Q: What does r2SCAN give for diamond-cubic Ge (Fd-3m, cubic)?
A: The Ge–Ge distance to the 4 nearest Ge neighbors is 2.46 Å and the radial force constant k_r between germanium and each of the 4 closest germanium atoms is 6.8 eV/Å².